Computed values

At the r²SCAN level, Na2ReN3 [#36] shows a first-neighbor distance r(Re–N) of 1.75 angstrom and a first-neighbor distance r(Na–N) of 2.38 angstrom. At the r²SCAN level, Pd4AuTe [#65] shows a first-neighbor distance r(Pd–Au) of 2.79 angstrom and a first-neighbor distance r(Pd–Te) of 2.79 angstrom.